First-principles data

[PBE+D3(BJ)] WNbSe2Te2 in P3m1, No. 156, neutral missing Nb atom (v_Nb), 24-atom cell: average nearest-neighbor outward relaxation at the defect site = -0.008 Å, maximum displacement of a host atom from its unrelaxed position = 0.160 Å
[DFT (PBE)] SnGe2 in P3m1, No. 156, neutral missing Ge atom (v_Ge) (next to 4 Ge), 24-atom cell: average nearest-neighbor outward relaxation at the defect site = -0.594 Å, maximum displacement of a host atom from its unrelaxed position = 2.105 Å
[DFT (PBEsol)] GaAl5Sb6 in Pm, neutral Al-on-Sb antisite (site 6 of 6), 24-atom cell: average nearest-neighbor outward relaxation at the defect site = -0.053 Å, maximum displacement of a host atom from its unrelaxed position = 0.071 Å
[DFT (PBE)] GeSi2 in Cm, neutral Si vacancy (site 2 of 8), 36-atom cell: average nearest-neighbor outward relaxation at the defect site = -0.171 Å, maximum displacement of a host atom from its unrelaxed position = 0.570 Å
[PBE+D3(BJ)] Mo4S5SeTe2 in P3m1, No. 156, neutral missing S atom (v_S) (site 4 of 5), 36-atom cell: average nearest-neighbor outward relaxation at the defect site = 0.077 Å, maximum displacement of a host atom from its unrelaxed position = 0.153 Å
[DFT (PBEsol)] NaAgClBr in R3m, No. 160, neutral Br antisite on the Cl site (Br_Cl), 28-atom cell: average nearest-neighbor outward relaxation at the defect site = 0.070 Å, maximum displacement of a host atom from its unrelaxed position = 0.092 Å
[DFT (PBEsol)] Zn2Mn3O8 in P63mc, No. 186, neutral missing O atom (v_O) (next to 3 Mn), 26-atom cell: average nearest-neighbor outward relaxation at the defect site = -0.001 Å, maximum displacement of a host atom from its unrelaxed position = 0.042 Å
[DFT (PBEsol)] WCu in P4/mmm, neutral W vacancy, under -3% of biaxial strain in the (001) plane, 32-atom cell: average nearest-neighbor outward relaxation at the defect site = -0.041 Å, maximum displacement of a host atom from its unrelaxed position = 0.119 Å
[DFT (PBEsol)] Fe2Pt3Ni3 in Pmm2, No. 25, neutral missing Fe atom (v_Fe) (site 2 of 2), 32-atom cell: average nearest-neighbor outward relaxation at the defect site = -0.008 Å, maximum displacement of a host atom from its unrelaxed position = 0.084 Å
[DFT (PBE)] InAlO3 in R3m, No. 160, neutral missing Al atom (v_Al), 35-atom cell: average nearest-neighbor outward relaxation at the defect site = 0.295 Å, maximum displacement of a host atom from its unrelaxed position = 0.392 Å
[DFT (r2SCAN)] InAlN2 in P3m1, neutral In vacancy, 36-atom cell: average nearest-neighbor outward relaxation at the defect site = 0.040 Å, maximum displacement of a host atom from its unrelaxed position = 0.217 Å
[DFT (r2SCAN)] PbSn4Te5 in I4/mmm, neutral Sn vacancy (site 1 of 2), 30-atom cell: average nearest-neighbor outward relaxation at the defect site = 0.026 Å, maximum displacement of a host atom from its unrelaxed position = 0.182 Å
[DFT (PBE)] TaTi3Si4 in Pmmm, neutral Si vacancy (site 1 of 2), 32-atom cell: average nearest-neighbor outward relaxation at the defect site = -0.035 Å, maximum displacement of a host atom from its unrelaxed position = 0.137 Å
[DFT (PBEsol)] BaInBO3F2 in P-62c, neutral B vacancy, 48-atom cell: average nearest-neighbor outward relaxation at the defect site = 0.072 Å, maximum displacement of a host atom from its unrelaxed position = 0.409 Å
[DFT (PBE)] cubic BaZrO3 in Pm-3m, No. 221, neutral missing Ba atom (v_Ba), 40-atom cell: average nearest-neighbor outward relaxation at the defect site = 0.110 Å, maximum displacement of a host atom from its unrelaxed position = 0.110 Å
[DFT (PBE)] In3GaAs2Sb2 in P-4m2, neutral Sb vacancy, 32-atom cell: average nearest-neighbor outward relaxation at the defect site = -0.137 Å, maximum displacement of a host atom from its unrelaxed position = 0.539 Å
[DFT (PBE)] spinel CdIn2O4, neutral missing O atom (v_O), 28-atom cell: average nearest-neighbor outward relaxation at the defect site = -0.077 Å, maximum displacement of a host atom from its unrelaxed position = 0.354 Å
[DFT (PBEsol)] CrPAs in C2/m, No. 12, neutral P antisite on the As site (P_As), 36-atom cell: average nearest-neighbor outward relaxation at the defect site = -0.027 Å, maximum displacement of a host atom from its unrelaxed position = 0.045 Å
[DFT (PBE)] GaAl6As7 in Cm, neutral As vacancy (site 6 of 7), 42-atom cell: average nearest-neighbor outward relaxation at the defect site = -0.276 Å, maximum displacement of a host atom from its unrelaxed position = 0.456 Å
[DFT (PBE)] FePtNi in Cm, No. 8, neutral missing Ni atom (v_Ni) (next to 3 Fe, 3 Ni and 6 Pt), 36-atom cell: average nearest-neighbor outward relaxation at the defect site = -0.020 Å, maximum displacement of a host atom from its unrelaxed position = 0.065 Å
[DFT-LDA] TaNbN2 in P-6m2, No. 187, neutral missing N atom (v_N), 36-atom cell: average nearest-neighbor outward relaxation at the defect site = 0.008 Å, maximum displacement of a host atom from its unrelaxed position = 0.013 Å
[DFT (PBEsol)] LiInTe2 in P3m1, No. 156, neutral missing Li atom (v_Li), 36-atom cell: average nearest-neighbor outward relaxation at the defect site = -0.316 Å, maximum displacement of a host atom from its unrelaxed position = 0.400 Å
[DFT (PBE)] K2TaNbO6 in Fm-3m, No. 225, neutral missing K atom (v_K), 30-atom cell: average nearest-neighbor outward relaxation at the defect site = 0.016 Å, maximum displacement of a host atom from its unrelaxed position = 0.047 Å
[DFT (PBEsol)] MoGeSi in I4mm, No. 107, neutral Ge antisite on the Si site (Ge_Si), 27-atom cell: average nearest-neighbor outward relaxation at the defect site = 0.019 Å, maximum displacement of a host atom from its unrelaxed position = 0.025 Å